Computed values

r²SCAN+rVV10 shifted to the HSE06 gap gives Ba3P4 (Fdd2) a theoretical energy difference ΔE (absorption onset minus band gap) of 0.36 eV, a direct absorption onset at α = 10 μm⁻¹ of 1.97 eV, an α at 589 nm (direct transitions only) of 10 per μm and an ideal solar conversion efficiency of a 0.5 micron thick PV cell without phonon-assisted absorption of 23.5 %. r²SCAN+rVV10 predicts that InCmCl6 (C2) has a CB effective mass m_n* within the layers of 1.5 m0, an electron DOS effective mass of 1.2 m0, an effective conduction band density of states (300 K) of 3.2e+19 per cm³, an energy offset of the next same-spin conduction band of 0.14 eV, an opposite-spin CB edge relative to the overall CB minimum of 0.01 eV and a valence-band hole effective mass of 3.0 m0. r2SCAN gives LaIr4Si2 (P4_2/mnm, No. 136) a shortest Ir–Si distance of 2.49 Å and a shortest La–Si distance of 2.96 Å. r2SCAN predicts that LaPd2Al2 (P4/nmm, No. 129) has a bare Drude plasma energy of 4.34 eV, a smallest principal Drude plasma energy ħω_p of 2.76 eV, a lowest bulk plasmon energy of 12.27 eV, a localised surface plasmon Q factor (−ε_1/ε_2) for 633 nm light of 0.81, a solar absorptivity of the opaque material of 34 % and a luminous transmittance of a 10 nm thick film of 38 %. r2SCAN gives Ba2Ce3O8 (C2/m) a principal EFG component V_zz at the Ba site of -5.00 ×10²¹ V/m², a η of the EFG at Ba of 0.18, a magnitude of the Ba quadrupole coupling constant of 28.5 MHz and a Ba NQR frequency ν_NQR (highest line) of 14.3 MHz. r²SCAN+rVV10 shifted to the HSE06 gap gives RbHg3Cl7 (C2/m) a direct absorption onset at α = 1 μm⁻¹ of 3.72 eV, a theoretical energy difference ΔE (absorption onset minus band gap) of 0.25 eV, a direct absorption onset at α = 10 μm⁻¹ of 4.28 eV, an α at 589 nm (direct transitions only) of 0.00 per μm and an ideal solar conversion efficiency of a 0.5 micron thick PV cell without phonon-assisted absorption of 0.5 %. r2SCAN predicts that Sc2IrGa5 (I4/mmm, No. 139) has an interband contribution to ε_2 at 0.5 eV of 73, an interband contribution to ε_2 at 0.75 eV of 50, an interband contribution to ε_2 at 1 eV of 35, an interband contribution to ε_2 at 1.25 eV of 24, an interband contribution to ε_2 at 1.5 eV of 25 and an interband contribution to ε_2 at 2 eV of 24. r2SCAN predicts that TaFeRh2 (P4/mmm, No. 123) has a Re(ε) at 633 nm of 22 and an ε_2 at 633 nm of 37. r2SCAN predicts that BaAg2GeS4 (I-42m, No. 121) has a principal EFG component V_zz at the Ag site of 11.4 ×10²¹ V/m², a η of the EFG at Ag of 0.00, a principal EFG component V_zz at the Ba site of -1.84 ×10²¹ V/m², a η of the EFG at Ba of 0.00, a magnitude of the Ba quadrupole coupling constant of 10.5 MHz and a Ba NQR frequency ν_NQR (highest line) of 5.25 MHz. r2SCAN predicts that Rb2KDyF6 (P2_1/c, No. 14) has a shortest Dy–F distance of 2.17 Å, a shortest K–F distance of 2.59 Å and a shortest Rb–F distance of 2.80 Å. r2SCAN gives In7Sn5Bi (Cm, No. 8) an indium 5s occupation number per atom of 1.3, a normalized first moment of the occupied In 5s projected density of states about E_F of -4.90 eV, an indium 5p occupation number per atom of 1.8, a normalized first moment of the occupied In 5p projected density of states about E_F of -3.58 eV, a tin 5s occupation number per atom of 1.5 and a normalized first moment of the occupied Sn 5s projected density of states about E_F of -6.87 eV. HSE06 predicts that Cs2ScInBr6 (R-3) has a theoretical smallest valence-to-conduction band separation at the same k-point of 3.14 eV and a theoretical band gap in the presence of spin-orbit coupling of 3.12 eV. r²SCAN+rVV10 gives Y5BiTe4 (I4/mmm, No. 139) a reflectivity (450 nm) of 23 %, a reflectivity (550 nm) of 19 %, a reflectivity (633 nm) of 23 % and a reflectivity (650 nm) of 24 %. r2SCAN gives ThMgIr4 (F-43m) an interband contribution to ε_2 at 0.5 eV of 113, an interband contribution to ε_2 at 0.75 eV of 92, an interband contribution to ε_2 at 1 eV of 48, an interband contribution to ε_2 at 1.25 eV of 37, an interband contribution to ε_2 at 1.5 eV of 35 and an interband contribution to ε_2 at 2 eV of 33. r2SCAN gives Zn5Ga12Al2 (C2/m, No. 12) a partial DOS of Zn 3d states at E_F per eV and Zn atom of 0.014, a partial DOS of Ga 4s states at E_F per eV and Ga atom of 0.068, a partial DOS of Ga 4p states at E_F per eV and Ga atom of 0.30 and a partial DOS of Al 3p states at E_F per eV and Al atom of 0.26. HSE06 gives C15H16BrNO4 (P2_1, No. 4) a theoretical band gap E_g of 4.87 eV. r2SCAN gives V4Ru4Pt5 (I4/m) a mean atoms-in-molecules (AIM) charge on V of 1.22 e, a mean atoms-in-molecules (AIM) charge on Ru of -0.26 e and a mean atoms-in-molecules (AIM) charge on Pt of -0.77 e. r2SCAN predicts that CrFe14Ga (Cmmm) has a chromium 3d occupation number per atom of 5.0, a normalized first moment of the occupied Cr 3d projected density of states about E_F of -3.18 eV, an iron 3d occupation number per atom of 6.8, a normalized first moment of the occupied Fe 3d projected density of states about E_F of -2.52 eV, a gallium 4s occupation number per atom of 1.3 and a normalized first moment of the occupied Ga 4s projected density of states about E_F of -7.85 eV. r2SCAN predicts that Lu3Cu4Ge4 (Immm, No. 71) has a germanium 4s occupation number per atom of 1.3, a normalized first moment of the occupied Ge 4s projected density of states about E_F of -9.24 eV, a germanium 4p occupation number per atom of 3.3 and a normalized first moment of the occupied Ge 4p projected density of states about E_F of -3.26 eV. HSE06 gives Tl3Bi2SbSe6 (C2/m, No. 12) a theoretical smallest valence-to-conduction band separation at the same k-point of 0.30 eV, a theoretical band gap in the presence of spin-orbit coupling of 0.18 eV and a theoretical spin-orbit-corrected direct band-gap energy of 0.18 eV. r2SCAN predicts that Ca2InN (Cmcm, No. 63) has a mean atoms-in-molecules (AIM) charge on Ca of 1.37 e, a mean atoms-in-molecules (AIM) charge on In of -0.74 e and a mean atoms-in-molecules (AIM) charge on N of -2.00 e. r2SCAN predicts that YRhIrGe2 (I-4m2, No. 119) has a V/N of 17.5 Å³/atom. r2SCAN gives Ti4CoBi2 (I4/mcm, No. 140) a partial DOS of Ti 3d states at E_F per eV and Ti atom of 0.54, a partial DOS of Co 3d states at E_F per eV and Co atom of 0.29, a partial DOS of Bi 6s states at E_F per eV and Bi atom of 0.005 and a partial DOS of Bi 6p states at E_F per eV and Bi atom of 0.057. r2SCAN predicts that Ag2Cr3TaS8 (P2221) has a normalized first moment of the occupied S 3p projected density of states about E_F of -3.50 eV.